DFT results

[DD-RSH-CAM] bixbyite lanthana, tantalum at an interstitial site (Ta_i) (remark: a lower state may be missing; an unsure finite-size correction; a charge may not be stable; this method missed its lab check on levels): ZPL for capture of a valence-band hole (initial charge state +4) = 4.23 eV, E_rel (h⁺ capture at q = +4) = 1.32 eV, average vibrational quantum for hole capture by a center of charge +4 = 61 meV, lower limit of the Huang-Rhys parameter for hole capture at q = +4 = 21.5, classical activation energy for non-radiative capture of a hole by the defect with charge +4 = 1.61 eV, peak emission energy E_em for hole capture at charge +4 (if radiative) = 2.91 eV
[DD-RSH-CAM] 2H-molybdenum ditelluride, bromine-for-tellurium substitution (Br_Te) (remark: this method missed its lab check on levels): ZPL for capture of a valence-band hole (initial charge state 0) = 0.71 eV, E_rel (h⁺ capture at q = 0) = 0.17 eV, average vibrational quantum for hole capture by a center of charge 0 = 21 meV, lower limit of the Huang-Rhys parameter for hole capture at q = 0 = 8.4, classical activation energy for non-radiative capture of a hole by the defect with charge 0 = 0.42 eV, peak emission energy E_em for hole capture at charge 0 (if radiative) = 0.54 eV
[HSE06] gamma-InSe (R3m), interstitial Ni (remark: a lower state may be missing; this method missed its lab check on levels): ZPL for capture of a valence-band hole (initial charge state 0) = 0.70 eV, E_rel (h⁺ capture at q = 0) = 0.24 eV, average vibrational quantum for hole capture by a center of charge 0 = 21 meV, lower limit of the Huang-Rhys parameter for hole capture at q = 0 = 11.6, classical activation energy for non-radiative capture of a hole by the defect with charge 0 = 0.21 eV, peak emission energy E_em for hole capture at charge 0 (if radiative) = 0.45 eV
[r2SCAN with HSE06 band edges + a polaron self-interaction correction] HfZrO4 (HZO) (Cmmm, no. 65), cadmium-for-hafnium substitution (Cd_Hf): zero-phonon line for electron capture in charge state -1 = 4.44 eV, Franck–Condon relaxation energy on electron trapping by the -1 charge state = 1.36 eV, ⟨ħω⟩ (e⁻ capture, initial q = -1) = 49 meV, lower limit on the Huang–Rhys factor for electron capture by a center of charge -1 = 27.4, classical electron capture barrier for charge state -1 = 1.76 eV, FWHM at 300 K of the luminescence from electron capture by a centre of charge -1 = 0.71 eV
[r2SCAN+rVV10 with HSE06 band edges] GaAlSb2 (P-4m2), interstitial N, an ordered alloy (remark: a lower state may be missing): ZPL for capture of a valence-band hole (initial charge state -1) = 0.63 eV, E_rel (h⁺ capture at q = -1) = 0.22 eV, classical activation energy for non-radiative capture of a hole by the defect with charge -1 = 0.20 eV
[DD-RSH-CAM] ScAl7N8 (Cm), Ca on Sc's site, an ordered alloy (remark: a lower state may be missing; this method missed its lab check on levels): zero-phonon line for electron capture in charge state 0 = 4.07 eV, Franck–Condon relaxation energy on electron trapping by the 0 charge state = 0.88 eV, ⟨ħω⟩ (e⁻ capture, initial q = 0) = 73 meV, lower limit on the Huang–Rhys factor for electron capture by a center of charge 0 = 12.0, classical electron capture barrier for charge state 0 = 2.90 eV, vertical emission energy for radiative electron capture by the 0 state = 3.19 eV
[DD-RSH-CAM] ZrSiO4 (I41/amd), Re on Zr's site: zero-phonon line for electron capture in charge state +1 = 4.38 eV, Franck–Condon relaxation energy on electron trapping by the +1 charge state = 1.96 eV, ⟨ħω⟩ (e⁻ capture, initial q = +1) = 70 meV, lower limit on the Huang–Rhys factor for electron capture by a center of charge +1 = 28.1, classical electron capture barrier for charge state +1 = 0.74 eV, vertical emission energy for radiative electron capture by the +1 state = 2.42 eV
[r2SCAN with HSE06 band edges] Aurivillius-phase SBT (Cmc2_1, no. 36), manganese-for-strontium substitution (Mn_Sr) (remark: this method missed its lab check on levels): zero-phonon line for electron capture in charge state +1 = 1.90 eV
[r2SCAN with HSE06 band edges] InAlP2 (P-4m2), Pt on Al's site: zero-phonon line for electron capture in charge state 0 = 1.26 eV, Franck–Condon relaxation energy on electron trapping by the 0 charge state = 0.21 eV, ⟨ħω⟩ (e⁻ capture, initial q = 0) = 32 meV, lower limit on the Huang–Rhys factor for electron capture by a center of charge 0 = 6.5, classical electron capture barrier for charge state 0 = 1.33 eV, FWHM at 300 K of the luminescence from electron capture by a centre of charge 0 = 0.26 eV
[DD-RSH-CAM] HfSiO4 (hafnium orthosilicate) (I4_1/amd, no. 141), vanadium-for-silicon substitution (remark: this method missed its lab check on levels): ZPL for capture of a valence-band hole (initial charge state -1) = 4.71 eV, E_rel (h⁺ capture at q = -1) = 1.25 eV, average vibrational quantum for hole capture by a center of charge -1 = 98 meV, lower limit of the Huang-Rhys parameter for hole capture at q = -1 = 12.7, classical activation energy for non-radiative capture of a hole by the defect with charge -1 = 2.39 eV, peak emission energy E_em for hole capture at charge -1 (if radiative) = 3.46 eV
[HSE06] ferroelectric lithium tantalate, iron-for-lithium substitution (Fe_Li) (remark: this method missed its lab check on levels): ZPL for capture of a valence-band hole (initial charge state +1) = 3.11 eV, E_rel (h⁺ capture at q = +1) = 1.08 eV, average vibrational quantum for hole capture by a center of charge +1 = 70 meV, lower limit of the Huang-Rhys parameter for hole capture at q = +1 = 15.3, classical activation energy for non-radiative capture of a hole by the defect with charge +1 = 0.96 eV, peak emission energy E_em for hole capture at charge +1 (if radiative) = 2.04 eV
[HSE06] luzonite-type AlGa3As4, tantalum-for-aluminum substitution (Ta_Al), ordered alloy: zero-phonon line for electron capture in charge state +1 = 0.99 eV, Franck–Condon relaxation energy on electron trapping by the +1 charge state = 0.10 eV, vertical emission energy for radiative electron capture by the +1 state = 0.89 eV, FWHM at 300 K of the luminescence from electron capture by a centre of charge +1 = 0.17 eV
[HSE06] alpha-tellurium dioxide, silver at an interstitial site (Ag_i) (remark: a lower state may be missing; this method missed its lab check on levels): zero-phonon line for electron capture in charge state +2 = 3.67 eV, Franck–Condon relaxation energy on electron trapping by the +2 charge state = 1.21 eV, ⟨ħω⟩ (e⁻ capture, initial q = +2) = 50 meV, classical electron capture barrier for charge state +2 = 1.25 eV, vertical emission energy for radiative electron capture by the +2 state = 2.46 eV, FWHM at 300 K of the luminescence from electron capture by a centre of charge +2 = 0.67 eV
[DD-RSH-CAM] Al3InAs4 (P-43m, no. 215), palladium-for-aluminum substitution (Pd_Al), ordered alloy: zero-phonon line for electron capture in charge state 0 = 1.42 eV, Franck–Condon relaxation energy on electron trapping by the 0 charge state = 0.19 eV, ⟨ħω⟩ (e⁻ capture, initial q = 0) = 24 meV, lower limit on the Huang–Rhys factor for electron capture by a center of charge 0 = 8.0, classical electron capture barrier for charge state 0 = 1.92 eV, vertical emission energy for radiative electron capture by the 0 state = 1.22 eV
[HSE06] alpha-Si3N4 (P31c), Ce on Si's site, on the 6c site with 4 N neighbours at a mean 1.74 Å (remark: not checked against measurements): zero-phonon line for electron capture in charge state 0 = 3.22 eV, Franck–Condon relaxation energy on electron trapping by the 0 charge state = 1.13 eV, vertical emission energy for radiative electron capture by the 0 state = 2.10 eV, FWHM at 300 K of the luminescence from electron capture by a centre of charge 0 = 0.73 eV
[DD-RSH-CAM] trigonal LN, rhenium-for-lithium substitution (Re_Li) (remark: a charge may not be stable): zero-phonon line for electron capture in charge state +4 = 3.14 eV, Franck–Condon relaxation energy on electron trapping by the +4 charge state = 1.19 eV, ⟨ħω⟩ (e⁻ capture, initial q = +4) = 82 meV, lower limit on the Huang–Rhys factor for electron capture by a center of charge +4 = 14.5, classical electron capture barrier for charge state +4 = 0.79 eV, vertical emission energy for radiative electron capture by the +4 state = 1.95 eV
[r2SCAN with HSE06 band edges + a polaron self-interaction correction] trigonal yttrium oxyfluoride, barium-for-yttrium substitution (Ba_Y) (remark: a charge may not be stable; this method missed its lab check on levels): zero-phonon line for electron capture in charge state 0 = 5.12 eV, Franck–Condon relaxation energy on electron trapping by the 0 charge state = 1.23 eV, ⟨ħω⟩ (e⁻ capture, initial q = 0) = 43 meV, lower limit on the Huang–Rhys factor for electron capture by a center of charge 0 = 28.9, classical electron capture barrier for charge state 0 = 3.07 eV, FWHM at 300 K of the luminescence from electron capture by a centre of charge 0 = 0.66 eV
[DD-RSH-CAM] rhombohedral LAO, indium-for-aluminum substitution (In_Al): zero-phonon line for electron capture in charge state +1 = 5.45 eV, Franck–Condon relaxation energy on electron trapping by the +1 charge state = 1.34 eV, ⟨ħω⟩ (e⁻ capture, initial q = +1) = 63 meV, lower limit on the Huang–Rhys factor for electron capture by a center of charge +1 = 21.4, classical electron capture barrier for charge state +1 = 3.15 eV, vertical emission energy for radiative electron capture by the +1 state = 4.11 eV
[HSE06] cubic scandia, cobalt-for-scandium substitution (Co_Sc), at the 8a Wyckoff position with 6 O nearest neighbours, average distance 2.12 Å (remark: this method missed its lab check on levels): zero-phonon line for electron capture in charge state 0 = 3.57 eV, Franck–Condon relaxation energy on electron trapping by the 0 charge state = 0.95 eV, ⟨ħω⟩ (e⁻ capture, initial q = 0) = 70 meV, lower limit on the Huang–Rhys factor for electron capture by a center of charge 0 = 13.5, classical electron capture barrier for charge state 0 = 1.80 eV, vertical emission energy for radiative electron capture by the 0 state = 2.62 eV
[HSE06] MgZnO2 (Pmc21), B on O's site, an ordered alloy, on the 2a site with 2 Mg + 2 Zn neighbours at a mean 1.98 Å (remark: a charge may not be stable): ZPL for capture of a valence-band hole (initial charge state +2) = 2.74 eV, E_rel (h⁺ capture at q = +2) = 2.18 eV
[r2SCAN+rVV10 with HSE06 band edges] zinc-blende GaSb (F-43m), Bi on Ga's site (remark: an unsure finite-size correction): ZPL for capture of a valence-band hole (initial charge state 0) = 0.48 eV
[r2SCAN+rVV10 with HSE06 band edges + a polaron self-interaction correction] CdMg3Te4 (P-43m, no. 215), sodium-for-cadmium substitution (Na_Cd), ordered alloy (remark: not converged with the cell's size; this method missed its lab check on levels): zero-phonon line for electron capture in charge state 0 = 2.08 eV, Franck–Condon relaxation energy on electron trapping by the 0 charge state = 0.40 eV, ⟨ħω⟩ (e⁻ capture, initial q = 0) = 24 meV, lower limit on the Huang–Rhys factor for electron capture by a center of charge 0 = 16.9, classical electron capture barrier for charge state 0 = 1.77 eV, FWHM at 300 K of the luminescence from electron capture by a centre of charge 0 = 0.35 eV
[HSE06] alpha-aluminium fluoride (R-3c, no. 167), bromine-for-fluorine substitution (Br_F): zero-phonon line for electron capture in charge state +1 = 7.27 eV, Franck–Condon relaxation energy on electron trapping by the +1 charge state = 1.74 eV, ⟨ħω⟩ (e⁻ capture, initial q = +1) = 62 meV, lower limit on the Huang–Rhys factor for electron capture by a center of charge +1 = 28.0, classical electron capture barrier for charge state +1 = 4.38 eV, vertical emission energy for radiative electron capture by the +1 state = 5.53 eV
[DD-RSH-CAM] ZnMgSe2 (P-4m2, no. 115), oxygen at an interstitial site (O_i), ordered alloy (remark: a lower state may be missing; this method missed its lab check on levels): zero-phonon line for electron capture in charge state +1 = 3.19 eV, Franck–Condon relaxation energy on electron trapping by the +1 charge state = 0.66 eV, ⟨ħω⟩ (e⁻ capture, initial q = +1) = 48 meV, classical electron capture barrier for charge state +1 = 2.43 eV, vertical emission energy for radiative electron capture by the +1 state = 2.53 eV, FWHM at 300 K of the luminescence from electron capture by a centre of charge +1 = 0.49 eV
[DD-RSH-CAM] 2H-tungsten disulphide (P6_3/mmc, no. 194), nickel-for-tungsten substitution (Ni_W) (remark: a lower state may be missing; this method missed its lab check on levels): ZPL for capture of a valence-band hole (initial charge state -2) = 1.19 eV, E_rel (h⁺ capture at q = -2) = 0.03 eV, peak emission energy E_em for hole capture at charge -2 (if radiative) = 1.16 eV, 300 K emission peak width (FWHM) for capture of a VBM hole by the -2 charge state = 0.09 eV
[HSE06] Al7GaN8 (Cm, no. 8), manganese-for-gallium substitution (Mn_Ga), ordered alloy (remark: this method missed its lab check on levels): zero-phonon line for electron capture in charge state 0 = 3.00 eV, Franck–Condon relaxation energy on electron trapping by the 0 charge state = 0.82 eV, ⟨ħω⟩ (e⁻ capture, initial q = 0) = 87 meV, lower limit on the Huang–Rhys factor for electron capture by a center of charge 0 = 9.5, classical electron capture barrier for charge state 0 = 1.44 eV, vertical emission energy for radiative electron capture by the 0 state = 2.17 eV